| compound | symmetry | method | remark | electron effective mass [electron masses] |
|---|---|---|---|---|
| TiRhCoGe | R3m, #160 | DFT (PBEsol) | doubtful: the gap is so narrow that the bands may be inverted | 0.61 |